According to MVS, K3Na6AsP2 in Immm has a hole effective mass (harmonic mean over directions) of 0.478 m_e. At the r2SCAN level, MgHgSi2As3P in P1 shows a hole effective mass (harmonic mean over directions) of 0.267 m_e. At the PBEsol level, AgCu3O2 in P2 shows a hole effective mass (harmonic mean over directions) of 0.332 m_e. According to HSE06, Ag2CdSiO4 in I-42m (remark: doubtful) has a hole effective mass (harmonic mean over directions) of 1.649 m_e. At the r2SCAN level, Rb2Pb2S3 in C2/m (remark: doubtful) shows a hole effective mass (harmonic mean over directions) of 0.545 m_e. At the r2SCAN+D3(BJ) level, SrMg2As2O8 in R-3 shows a hole effective mass (harmonic mean over directions) of 2.989 m_e. According to PBEsol, HfGe3Si2N8 in R3m has a hole effective mass (harmonic mean over directions) of 0.669 m_e, a G_Hill of 121.2 GPa, a VRH-averaged elastic modulus E of 311.7 GPa, an elastic tensor component C11 of 433.6 GPa and an elastic tensor component C12 of 163.0 GPa. According to MGGAC, AgZn2AlSe4 in I-42m has a hole effective mass (harmonic mean over directions) of 0.611 m_e.